{"formula": "Ti2Re intermetallic", "sg": "P-3m1", "xc": "DFT-r2SCAN", "r.m.s. velocity on the Fermi surface [10⁵ m/s]": 3.74}
{"formula": "manganese iron arsenide (MnFeAs)", "sg": "P-62m", "xc": "DFT-r2SCAN", "r.m.s. velocity on the Fermi surface [10⁵ m/s]": 2.58, "difference in squared plasma frequency (majority spin minus minority spin) [eV²]": 0.0}
{"formula": "Zr6CoBi2 intermetallic", "sg": "P-62m", "xc": "DFT-r2SCAN", "r.m.s. velocity on the Fermi surface [10⁵ m/s]": 3.55, "maximum-to-minimum plasma frequency ratio": 2.72}
{"formula": "Bi2Ta3S6", "sg": "P-62m", "xc": "DFT-r2SCAN", "r.m.s. velocity on the Fermi surface [10⁵ m/s]": 4.33, "intermediate plasma frequency ωp normalized to the smallest ωp": 1.0}
{"formula": "D022 TiAl3", "sg": "I4/mmm", "xc": "DFT-r2SCAN", "r.m.s. velocity on the Fermi surface [10⁵ m/s]": 5.45, "maximum-to-minimum plasma frequency ratio": 1.10}
{"formula": "ZrIrGe", "sg": "Pnma", "xc": "DFT-r2SCAN", "r.m.s. velocity on the Fermi surface [10⁵ m/s]": 3.08, "maximum-to-minimum plasma frequency ratio": 1.33}
{"formula": "RuIr3B", "sg": "R3m", "xc": "DFT-r2SCAN", "r.m.s. velocity on the Fermi surface [10⁵ m/s]": 5.44}
{"formula": "Heusler Ir2MnAl", "sg": "Fm-3m", "xc": "DFT-r2SCAN", "r.m.s. velocity on the Fermi surface [10⁵ m/s]": 4.91}